Relaxed structures from a DFT study of an O vacancy near the interface of amorphous Al2O3 on bixbyite In2O3(001)

They can include metastable forms and reference structures, such as a clean host or a free molecule. Learned potentials proposed many of the starting structures, and made any amorphous part.

A periodic cell (Al44In48O137), relaxed in HSE06:
229
Lattice="10.1571 0 0 0 10.1571 0 0 0 26.5713" pbc="T T T"
O 9.597 3.23 0.001
O 6.421 3.976 0.191
O 1.965 4.482 0.272
O 3.878 9.502 0.373
In 2.695 7.792 0.955
In 7.875 2.693 1.127
In 0.097 4.946 1.103
In 7.619 7.762 1.143
In 0.22 9.85 1.077
In 5.303 0.585 1.254
In 2.718 2.78 1.257
In 5.373 5.441 1.288
O 9.321 1.247 2.11
O 1.204 6.432 2.146
O 6.321 9.097 2.134
O 4.191 4.055 2.252
O 4.015 6.803 2.335
O 1.718 9.178 2.417
O 8.738 4.136 2.489
O 6.809 6.355 2.536
O 9.08 8.67 2.476
O 3.668 1.345 2.563
O 6.5 1.735 2.643
O 1.369 3.635 2.688
In 7.828 0.127 3.331
In 2.655 5.25 3.324
In 9.976 2.678 3.693
In 0.481 7.763 3.65
In 5.524 7.777 3.673
In 4.914 2.686 3.775
In 2.662 0.16 4.002
In 7.792 5.231 4.071
O 1.346 1.705 4.843
O 6.438 3.691 4.832
O 9.106 6.814 4.809
O 4.003 8.732 4.763
O 8.743 1.278 4.873
O 3.653 4.142 4.919
O 1.726 6.364 4.883
O 6.788 9.197 4.858
O 6.314 6.446 5.238
O 1.247 9.116 5.209
O 4.092 1.341 5.286
O 9.201 4.039 5.265
In 0.147 0.499 6.228
In 2.678 2.711 6.235
In 7.769 2.702 6.234
In 5.211 4.91 6.245
In 0.151 5.595 6.228
In 2.664 7.783 6.22
In 7.748 7.786 6.215
In 5.221 9.972 6.213
O 6.332 1.368 7.18
O 1.259 4.056 7.21
O 4.085 6.446 7.201
O 9.173 9.127 7.181
O 3.629 9.211 7.547
O 1.703 1.29 7.59
O 9.107 1.731 7.64
O 6.786 4.13 7.558
O 8.72 6.369 7.555
O 1.323 6.825 7.649
O 6.396 8.76 7.624
O 4.014 3.675 7.678
In 7.742 0.174 8.403
In 2.667 5.25 8.439
In 0.482 2.71 8.765
In 5.558 2.71 8.774
In 4.844 7.804 8.753
In 9.933 7.79 8.766
In 2.657 0.17 9.11
In 7.75 5.257 9.091
O 6.394 6.835 9.833
O 6.776 1.294 9.931
O 3.997 1.737 9.925
O 9.096 3.671 9.867
O 1.306 8.768 9.896
O 8.706 9.219 9.935
O 1.688 4.134 9.983
O 3.612 6.397 9.961
O 6.348 4.077 10.296
O 9.167 6.441 10.326
O 4.061 9.16 10.318
O 1.226 1.366 10.358
In 5.177 0.541 11.315
In 2.655 2.687 11.339
In 7.763 2.724 11.276
In 0.11 4.885 11.302
In 5.227 5.617 11.271
In 2.654 7.831 11.304
In 7.701 7.804 11.277
In 0.093 10.002 11.314
O 4.108 4.049 12.158
O 6.268 9.153 12.225
O 1.2 6.437 12.337
O 9.145 1.373 12.39
O 6.395 1.829 12.61
O 8.722 4.131 12.634
O 6.772 6.378 12.596
O 9.065 8.774 12.642
O 1.331 3.652 12.749
O 4.001 6.881 12.673
O 1.642 9.188 12.677
O 3.594 1.315 12.828
In 7.638 0.14 13.445
In 2.711 5.277 13.359
In 4.899 2.739 13.833
In 0.344 7.732 13.802
In 9.964 2.73 13.913
In 5.49 7.753 13.921
In 7.825 5.318 14.153
In 2.54 0.07 14.273
O 3.814 4.253 14.8
O 8.866 6.986 14.894
O 6.952 8.957 14.881
O 4.142 9.056 14.97
O 5.794 1.249 15.141
O 1.013 1.384 15.078
O 6.668 3.592 15.103
O 8.641 1.115 15.232
O 6.06 6.155 15.238
O 2.072 6.26 15.205
O 9.3 4.168 15.307
O 1.092 8.865 15.464
Al 7.216 2.018 15.787
Al 4.777 0.155 16.046
Al 7.925 8.065 15.989
Al 10.105 0.146 16.11
O 3.328 1.174 16.186
Al 3.003 4.904 16.231
Al 5.948 4.76 16.26
O 1.557 3.849 16.419
Al 1.635 7.332 16.611
Al 1.898 2.053 16.713
Al 0.001 4.765 16.7
O 9.128 9.009 16.939
O 4.566 4.105 17.174
O 0.126 6.482 17.204
O 7.358 4.956 17.412
O 6.927 7.66 17.386
O 0.672 0.989 17.539
O 7.233 2.12 17.546
O 2.867 6.153 17.534
O 5.605 10 17.533
O 1.525 8.409 18.107
O 9.654 3.844 18.222
O 2.414 2.74 18.447
Al 7.892 3.538 18.391
Al 9.875 8.076 18.369
Al 7.413 6.392 18.453
Al 4.126 3.186 18.62
Al 5.677 8.41 18.601
Al 6.514 0.857 18.708
Al 0.952 3.474 19.245
Al 2.866 5.804 19.238
Al 2.969 8.66 19.211
Al 0.837 0.56 19.279
O 5.018 1.835 19.416
O 8.82 6.935 19.434
O 6.037 6.662 19.471
O 6.791 9.453 19.586
O 9.743 9.462 19.619
O 6.852 3.955 19.726
O 2.532 0.181 19.784
O 4.04 4.535 19.774
O 1.462 4.986 19.949
O 7.752 1.478 20.022
O 0.324 2.078 20.133
O 2.539 7.216 20.286
Al 8.228 9.812 20.639
Al 5.96 5.391 20.723
Al 3.983 0.962 20.805
Al 6.514 2.561 20.923
Al 8.59 6.792 21.255
Al 9.258 2.212 21.496
O 3.184 2.455 21.593
Al 3.85 4.246 21.605
O 4.509 6.083 21.629
Al 1.682 6.194 21.617
O 5.596 1.191 21.742
O 5.55 3.874 21.829
O 7.391 5.653 21.76
O 7.878 8.362 21.793
O 3.809 9.473 21.834
O 9.181 0.499 22.002
O 10.092 6.172 21.994
O 7.796 2.915 22.107
Al 4.038 7.669 22.224
O 0.136 3.366 22.416
O 2.371 4.68 22.46
Al 1.801 2.831 22.743
O 2.405 7.37 22.842
O 1.51 0.961 22.95
Al 7.021 4.199 23.113
Al 2.971 10.155 23.218
Al 0.017 0.084 23.397
Al 10.033 4.938 23.359
Al 6.961 8.313 23.363
Al 5.763 1.184 23.487
O 5.25 7.766 23.573
O 0.144 8.59 23.971
O 6.937 10.031 24
O 4.14 0.932 24.145
O 6.219 2.712 24.198
O 8.516 4.684 24.165
O 6.196 5.363 24.201
O 7.99 7.409 24.447
O 1.619 3.219 24.526
O 0.912 5.887 24.536
Al 1.79 7.71 24.537
O 2.533 9.353 24.673
O 9.512 1.075 24.777
Al 4.881 6.357 24.873
O 4.099 4.569 25.169
Al 2.333 4.898 25.191
Al 7.564 5.83 25.237
Al 7.956 0.369 25.387
Al 9.489 7.804 25.409
O 3.168 6.801 25.469
Al 0.484 2.29 25.555
Al 5.269 3.281 25.564
Al 3.25 0.489 25.756
O 6.056 6.709 26.303
O 0.912 8.088 26.339
O 8.649 9.168 26.326
O 4.228 2.025 26.445
O 1.609 1.209 26.512
O 8.828 6.358 26.548
O 6.977 1.156 26.553

A periodic cell (Al88In96O275, charge +2), relaxed in HSE06:
459
Lattice="10.1571 10.1571 0 -10.1571 10.1571 0 0 0 26.5713" pbc="T T T"
O -0.543 3.229 0.018
O -1.331 6.375 0.015
O -1.35 16.507 -0.002
O -3.673 14.204 0.067
O -3.694 4.014 0.179
O 1.976 4.52 0.314
O -6.284 9.502 0.341
O 1.975 14.664 0.33
O 3.88 9.509 0.37
In -7.467 7.799 0.961
In 2.69 7.801 0.978
In -2.272 2.699 1.142
In 0.097 4.948 1.127
In 0.218 9.861 1.089
In -2.277 12.869 1.087
In 0.087 15.121 1.119
In 0.224 20.013 1.086
In 2.719 2.779 1.246
In -2.535 7.772 1.171
In 7.628 7.753 1.167
In -4.862 10.748 1.226
In -4.786 5.443 1.298
In 5.365 5.427 1.269
In 5.31 10.738 1.26
In 2.726 12.94 1.281
O -0.835 1.243 2.116
O -3.846 9.112 2.126
O 6.321 9.087 2.14
O -0.85 11.419 2.078
O 1.205 6.443 2.155
O -5.944 14.195 2.236
O 1.202 16.599 2.154
O -6.147 6.8 2.333
O 4.015 6.79 2.335
O 4.208 14.205 2.262
O -8.438 9.176 2.413
O 1.719 9.181 2.421
O -1.412 4.131 2.5
O -3.349 6.355 2.546
O -1.074 8.684 2.49
O -6.488 11.494 2.546
O -1.424 14.285 2.481
O -3.357 16.49 2.532
O -1.075 18.822 2.491
O 3.677 11.491 2.567
O -3.654 11.908 2.599
O 6.51 11.881 2.648
O 1.38 3.627 2.698
O 1.371 13.789 2.708
In 2.664 5.242 3.317
In -2.343 10.293 3.317
In 7.827 10.27 3.34
In 2.658 15.401 3.327
In -0.171 2.661 3.698
In -4.634 7.767 3.67
In 0.482 7.756 3.66
In 5.527 7.753 3.675
In -0.181 12.822 3.686
In 0.475 17.908 3.66
In -5.238 12.828 3.763
In 4.922 12.823 3.779
In -7.491 10.305 3.992
In 2.679 10.295 4.006
In -2.366 5.209 4.077
In -2.37 15.367 4.069
O 1.347 1.677 4.84
O -1.043 6.785 4.802
O -6.16 8.713 4.755
O 4.011 8.7 4.774
O -3.368 9.179 4.844
O 1.35 11.834 4.829
O -3.717 13.823 4.835
O 6.447 13.819 4.836
O -1.054 16.947 4.821
O 3.66 4.125 4.911
O 1.737 6.34 4.888
O 6.793 9.168 4.872
O -1.411 11.419 4.854
O 8.749 11.406 4.878
O 3.658 14.274 4.918
O 1.72 16.497 4.887
O -3.843 6.42 5.238
O 6.313 6.419 5.242
O -8.912 9.092 5.205
O 1.267 9.086 5.213
O -0.954 4.007 5.268
O -6.062 11.48 5.27
O 4.108 11.465 5.29
O -0.96 14.176 5.263
In 0.145 0.462 6.225
In -2.384 2.659 6.231
In 2.682 2.686 6.22
In 0.165 5.557 6.216
In 2.681 7.746 6.226
In -7.502 7.757 6.211
In -2.406 7.753 6.193
In 7.749 7.752 6.223
In -4.938 9.947 6.194
In 5.23 9.931 6.225
In 0.156 10.625 6.202
In -2.383 12.836 6.225
In 2.688 12.834 6.22
In -4.943 15.038 6.243
In 5.219 15.031 6.239
In 0.148 15.723 6.23
O 1.268 4.021 7.208
O -6.078 6.408 7.182
O 4.106 6.41 7.241
O -0.973 9.086 7.151
O -3.82 11.498 7.15
O 6.345 11.471 7.195
O 1.266 14.177 7.191
O -0.978 19.244 7.203
O -1.427 6.327 7.54
O -6.527 9.174 7.528
O -1.052 1.683 7.642
O -3.369 4.081 7.551
O -3.759 8.724 7.601
O 3.653 9.161 7.562
O -8.45 11.412 7.576
O 1.722 11.401 7.572
O -1.039 11.846 7.612
O -3.374 14.261 7.574
O -1.446 16.49 7.584
O 1.344 6.778 7.651
O 6.408 8.699 7.656
O -6.141 13.799 7.672
O 4.022 13.789 7.677
O 1.315 16.945 7.657
In -2.404 10.286 8.348
In 2.683 5.21 8.445
In 7.757 10.274 8.421
In 2.675 15.369 8.409
In 0.484 2.666 8.742
In -0.217 7.74 8.732
In -5.303 7.751 8.713
In 0.501 12.817 8.725
In 4.868 7.753 8.787
In -4.592 12.84 8.755
In 5.566 12.814 8.763
In -0.242 17.898 8.787
In -2.389 5.193 9.068
In -7.508 10.279 9.082
In 2.676 10.275 9.095
In -2.415 15.381 9.114
O -3.757 6.768 9.793
O -1.042 13.787 9.816
O -1.052 3.616 9.854
O 1.323 8.705 9.875
O -1.456 9.162 9.893
O -3.361 11.409 9.868
O 6.782 11.386 9.946
O -6.149 11.847 9.898
O 4.027 11.822 9.926
O 3.624 16.499 9.944
O 1.302 18.877 9.894
O 1.695 4.089 9.975
O 3.641 6.328 10.018
O 6.397 6.802 9.965
O 8.692 9.152 9.985
O 1.713 14.237 9.956
O 1.225 1.311 10.343
O -3.795 4.011 10.288
O -0.975 6.391 10.307
O -6.092 9.1 10.271
O 4.074 9.101 10.339
O 1.248 11.47 10.328
O -3.797 14.2 10.339
O -1.018 16.552 10.382
In -4.922 5.561 11.233
In -2.457 7.726 11.228
In 0.093 9.935 11.232
In -4.945 10.608 11.216
In -2.349 12.808 11.211
In 0.151 14.987 11.243
In -2.389 2.653 11.266
In 0.121 4.84 11.275
In -7.488 7.78 11.268
In 2.672 7.761 11.298
In 5.218 10.621 11.321
In -7.512 12.787 11.293
In 2.686 12.79 11.289
In 0.098 20.095 11.317
In 5.257 5.59 11.365
In 7.695 7.747 11.39
O 4.128 14.151 12.138
O -3.891 9.063 12.177
O -6.069 14.17 12.156
O 1.216 6.378 12.338
O 6.255 9.084 12.32
O -0.963 11.456 12.328
O 1.223 16.527 12.303
O -1.013 1.293 12.368
O -3.714 11.853 12.502
O -1.417 4.075 12.59
O -3.395 6.312 12.568
O -1.094 8.714 12.585
O 1.624 9.11 12.63
O 6.415 11.91 12.648
O -1.346 14.193 12.563
O 1.372 3.611 12.749
O -6.157 6.838 12.655
O -8.48 9.128 12.668
O 1.385 13.734 12.714
O -1.067 18.857 12.711
O 4.014 6.888 12.799
O -6.566 11.394 12.758
O 3.606 11.412 12.826
O -3.448 16.462 12.884
In 2.719 15.388 13.324
In 2.721 5.221 13.374
In -2.497 10.208 13.373
In 7.637 10.195 13.496
In -5.243 12.783 13.643
In -0.188 2.663 13.836
In 0.301 7.673 13.756
In -0.095 12.77 13.836
In 4.896 12.882 13.792
In 0.447 17.83 13.8
In -4.683 7.73 13.88
In -2.349 5.251 14.104
In 2.543 10.125 14.149
In -2.144 15.337 14.108
In 5.381 7.687 14.237
In -7.572 10.184 14.268
O -3.523 13.758 14.669
O 4.02 4.261 14.818
O -1.327 6.924 14.831
O 3.756 14.381 14.785
O -3.221 8.934 14.851
O -1.178 17.001 14.917
O 1.058 1.373 15.006
O -3.567 3.607 14.985
O 7.002 8.777 14.973
O -5.966 9.064 15
O -1.403 11.266 15.094
O -4.31 11.424 15.05
O 1.232 11.518 15.123
O -0.892 4.046 15.247
O 2.184 6.254 15.178
O 8.611 11.259 15.18
O 5.71 11.401 15.229
O 2.037 16.437 15.184
O -4.075 6.212 15.264
O 4.025 9.231 15.263
O -0.755 14.202 15.26
O 1.078 8.823 15.412
O 1.126 19.032 15.447
Al -2.848 12.255 15.543
Al 7.194 12.218 15.706
Al -2.333 7.941 15.939
Al -4.558 14.668 15.855
O 5.32 6.279 15.993
Al -5.273 10.339 16.041
Al -1.998 18.143 16.015
Al -0.009 0.2 16.068
Al -0.046 10.233 16.091
Al -4.237 4.757 16.23
O -6.763 11.337 16.207
Al 3.015 15.12 16.224
O 1.616 3.879 16.323
Al 3.076 4.976 16.261
Al 4.676 10.506 16.315
Al 1.946 2.099 16.645
Al -0.022 4.657 16.614
Al 1.662 7.298 16.559
O 1.56 14.097 16.553
Al 1.666 17.544 16.614
Al 1.799 12.287 16.749
Al -0.046 15.031 16.659
O -1.082 8.948 16.844
O -2.998 14.962 16.799
O 3.506 11.758 16.91
O -0.95 19.244 16.922
O 0.109 6.388 17.03
O -2.922 12.401 17.248
O -5.701 14.154 17.18
O 4.502 14.322 17.151
O 0.152 16.735 17.242
O -2.816 4.913 17.291
O 0.69 1.099 17.45
O 7.122 12.357 17.434
O 7.294 7.525 17.468
O -3.1 7.592 17.503
O -4.317 10.038 17.486
O 0.577 11.158 17.504
O 2.919 16.422 17.509
O 2.82 6.212 17.567
O 5.601 9.94 17.708
Al -3.867 16.243 17.729
O 1.311 8.317 18.041
Al -0.424 7.79 18.069
O 1.618 18.633 18.084
O -0.52 3.881 18.172
Al -2.477 13.871 18.244
O -0.685 14.212 18.152
Al 3.888 13.133 18.394
Al -0.213 18.376 18.411
O 2.282 2.757 18.478
Al -2.308 3.54 18.477
Al -3.513 11.285 18.53
Al -2.838 6.196 18.591
Al 6.33 8.54 18.55
Al -4.051 8.636 18.741
Al 6.524 11.213 18.727
O 2.029 12.833 18.65
Al -6.165 13.336 18.659
O 5.482 7.092 19.114
O -3.522 15.054 19.111
Al -9.249 11.031 19.217
Al 1.004 11.256 19.246
Al 2.805 15.976 19.195
Al 0.888 3.642 19.258
Al 2.844 5.977 19.284
Al 0.659 13.89 19.259
O -1.282 6.985 19.441
Al -7.378 8.778 19.39
O -5.167 12.025 19.364
O 4.929 12.002 19.409
O -5.641 9.147 19.457
O -2.847 9.852 19.508
O -0.235 19.906 19.492
O 7.123 9.715 19.601
O -2.671 12.541 19.583
O 3.813 14.564 19.618
O 3.924 4.601 19.728
O -3.013 4.712 19.654
O -4.011 7.021 19.676
Al 1.724 8.844 19.656
O 7.591 12.311 19.747
O 2.518 10.42 19.776
O -1.136 17.741 19.848
O 0.069 9.58 19.894
O -7.709 10.456 19.862
O 1.298 15.344 19.922
O 1.429 5.125 19.983
O 0.267 2.266 20.157
O 0.095 12.478 20.181
O 2.34 7.37 20.337
O 2.566 17.403 20.28
Al -5.964 10.702 20.547
Al -4.299 15.825 20.523
Al 8.585 9.397 20.63
Al -1.562 9.653 20.721
Al -4.114 5.614 20.839
Al 3.988 11.145 20.815
Al -3.789 12.705 20.929
Al 6.494 12.722 21.056
Al -1.522 6.738 21.263
Al 3.839 14.384 21.432
Al -1.557 16.969 21.365
Al 3.803 4.219 21.534
O -5.697 6.076 21.541
O 4.449 6.28 21.462
Al -0.844 2.263 21.566
Al -0.911 12.519 21.65
O 3.21 12.586 21.636
O -4.608 14.154 21.576
O -2.866 15.885 21.619
Al 1.627 16.336 21.606
Al 1.67 6.218 21.694
O -4.511 11.244 21.667
O -6.949 12.681 21.688
O 5.581 14.102 21.651
O -2.146 8.347 21.796
O 3.768 9.539 21.83
O 5.628 11.339 21.757
O 7.84 8.349 21.945
O -6.405 9.425 21.877
O 9.187 10.648 21.918
O -2.775 5.781 21.987
O -1.037 10.775 22.018
O -2.451 13.137 22.042
O -0.065 6.161 22.059
O -0.1 16.282 22.09
O -2.341 2.945 22.15
Al -6.168 7.646 22.226
Al 4.011 7.766 22.27
O 2.371 14.809 22.34
O 0.153 3.415 22.498
O 2.42 4.771 22.494
O 0.125 13.549 22.604
Al 1.838 2.887 22.785
Al 1.842 13.049 22.79
O 2.364 17.469 22.845
O 2.383 7.437 22.876
O 1.474 11.164 22.929
O -8.7 11.184 22.969
Al -3.218 14.474 23.007
Al -3.096 4.232 23.191
Al 2.943 10.229 23.228
Al -7.213 10.26 23.169
Al -0.01 0.099 23.39
Al -3.171 8.272 23.354
Al -0.002 10.297 23.427
Al -4.402 11.322 23.445
Al -0.125 4.957 23.452
O -4.892 7.723 23.528
Al 6.917 8.336 23.464
Al 5.757 11.34 23.523
Al -0.164 15.126 23.478
O 5.192 7.831 23.619
O 0.105 8.639 23.972
O -3.207 10.02 23.969
O 0.102 18.753 23.963
O 6.918 10.056 24.058
O -6.004 11.09 24.132
O -4.042 12.928 24.06
O -1.743 14.877 24.131
O -4.035 15.603 24.116
O 4.133 11.118 24.156
O 6.181 12.91 24.162
O -1.639 4.675 24.253
O -3.975 5.348 24.256
O -2.172 7.393 24.477
O -2.213 17.561 24.517
Al 1.776 17.904 24.535
O 1.633 3.274 24.566
O 0.902 5.935 24.583
Al 1.77 7.769 24.575
O -7.65 9.391 24.607
O 1.708 13.386 24.576
O 0.901 16.033 24.605
O 2.496 9.419 24.675
O -0.666 1.099 24.761
O -0.655 11.273 24.79
Al -5.278 6.374 24.901
Al 4.838 6.396 24.898
O 4.102 4.618 25.235
Al 2.333 4.944 25.237
O 4.107 14.765 25.244
Al -2.616 5.827 25.314
Al 2.348 15.09 25.263
Al -2.684 15.955 25.279
Al -0.685 7.817 25.426
Al -2.21 10.526 25.38
Al 7.964 10.542 25.421
Al -0.692 17.959 25.427
O 3.141 6.843 25.489
Al -4.895 13.446 25.518
O 3.16 16.989 25.464
Al 0.488 2.3 25.55
Al 0.513 12.472 25.569
Al 5.28 13.467 25.579
Al -6.914 10.644 25.727
Al 3.249 10.675 25.778
O -4.106 6.733 26.323
O 6.023 6.714 26.303
O 0.901 8.124 26.339
O -1.525 9.186 26.336
O 0.91 18.26 26.323
O 8.653 9.184 26.35
O -5.927 12.2 26.422
O -8.546 11.369 26.496
O -3.213 11.368 26.484
O 1.613 11.386 26.535
O 4.242 12.201 26.456
O -0.551 13.432 26.541
O 6.968 11.351 26.552
